Formula & Symmetry & System & Method & Wavenumber of the lowest-lying optical phonon at the Brillouin zone centre (negative if imaginary) [cm^-1] \\
\hline
ordered InAl$_{0.5}$Ga$_{0.5}$BP$_{3}$ & #1 & - & r2SCAN meta-GGA & 80.88 \\
CaAg$_{3}$Ga$_{2}$ & #65 & +2% (001) biaxial strain & MACE-MPA-0 (machine-learned potential) & 27.88 \\
Li$_{2}$TiF$_{6}$ & #162 & - & vdW-DF2 & 175.2 \\
InGa2BN4 & Pm & - & DFT (PBEsol) & -284.9 \\